{"formula": "cubic Ca₃PCl₃", "xc": "HSE06", "Hill-averaged shear modulus GH [GPa]": 28.65, "Young's modulus E in the Hill approximation [GPa]": 70.15, "C11 [GPa]": 97.37, "C12 [GPa]": 14.89, "C44 [GPa]": 22.38, "Poisson's ratio (Hill)": 0.224}
{"formula": "SnSi₈C", "sg": "Cm", "case": "(0 1 0) slab, 7.4 Å film", "xc": "HISS", "remark": "doubtful: the k-points may have missed a band edge, or a crossing of bands", "calculated minimum direct energy gap [eV]": 0.487}